Computed values

Within r²SCAN, Hf replacing Ir (Hf_Ir) in rutile-type IrO₂ (1 in every 8 substituted) is found to have an a of 4.557 Å, a c-axis length of 3.178 Å, an average nearest-neighbor distance at the 6-coordinate dopant site of 2.040 Å and a relative change in mean atomic volume of 2.199 %.
monoclinic Ta₅NbS₄O₄ in Pm, monoclinic was studied in PBEsol, where its mean density of states in a window of roughly ±0.4 eV centred on EF equals 0.357 states/eV per atom.
Within vdW-DF-cx, the (110) facet of tetragonal RuNiAl₂ in P4/mmm, tetragonal (slab thickness = 4.2 Å) (remark: doubtful: it includes the strain energy of another functional's geometry) is found to have a surface energy γ of 2.56 J/m^2.
Within PBE, the (010) facet of monoclinic FeNiB₂ in P2₁/m, monoclinic (slab thickness = 4.5 Å) (remark: doubtful) is found to have a WF of 5.20 eV.
The (010) facet of orthorhombic Ta₂NbP₃ in Amm2, orthorhombic (slab thickness = 9.9 Å) was studied in PBEsol (remark: doubtful: the cells may differ in a second way, such as a distortion that only some of them made, so their differences needn't come from the stated change), where its mean density of states in a window of roughly ±0.2 eV centred on EF equals 0.513 states/eV per atom.
monoclinic GeSn₅N₈ in Pm, monoclinic was studied in PBEsol, where its calculated E_gap equals 0.27 eV.
The (11-20) facet of trigonal VBGe₂ in P3m1, trigonal (slab thickness = 3.6 Å) was studied in PBEsol, where its WF equals 4.97 eV.
Within PBE+D3(BJ), a neutral vacant S site (Vac_S) (next to 3 Mo) in hexagonal WMoS₄ in P-6m2, hexagonal (+2.25% biaxial strain in the (0001) plane, 24-atom supercell) is found to have a mean outward NN displacement Δr around the defect of -0.016 Å and a largest displacement magnitude among host-lattice atoms of 0.048 Å.
Within PBE+D3, a neutral vacant Se site (Vac_Se) in trigonal In₂SeS in P-3m1, trigonal (32-atom supercell) is found to have a calculated largest energy gap near the Fermi level of 0.528 eV and a calculated energy of the lowest unoccupied state relative to the highest occupied state of 0.528 eV.
The (100) facet of orthorhombic CoNiCu in Imm2, orthorhombic (slab thickness = 4.9 Å) was studied in PBEsol, where its average nearest-neighbour interatomic distance equals 2.365 Å, its film thickness (nucleus to nucleus) equals 3.826 Å and its shortest interatomic distance equals 2.314 Å.
tetragonal HfZr₃O₈ in P-42m, tetragonal was studied in PBEsol, where its a equals 5.063 Å and its c-axis length equals 5.169 Å.
Within PBEsol, Ga replacing Mn (Ga_Mn) in wolframite-type MnMoO₄ (1 in every 4 substituted) (remark: not the ground state) is found to have a total spin magnetic moment of the cell of 14 Bohr magnetons and a maximum atom-resolved spin moment of 3.646 Bohr magnetons.
trigonal Hf₂ZrC₂N in P3m1, trigonal (at a (0001) biaxial strain of +2.4%) was studied in PBE, where its mean density of states in a window of roughly ±0.4 eV centred on EF equals 0.183 states/eV per atom.
Within r2SCAN+rVV10, neutral O at an interstitial site (Oᵢ) in rhombohedral Zr₃PtS₈ in R-3m, rhombohedral (24-atom supercell) is found to have a total spin magnetic moment of the cell of 1.926 Bohr magnetons and a maximum atom-resolved spin moment of 1.192 Bohr magnetons.
The (0001) facet of lonsdaleite (C) in P6₃/mmc, hexagonal (12.5-Å-thick slab passivated with hydrogen) was studied in PBEsol, where its VBM depth below vacuum equals 3.17 eV.
Within LDA, orthorhombic HfZrC in Pmn2₁, orthorhombic (remark: without LO-TO splitting) is found to have a highest Γ-point phonon frequency of 629 cm-1.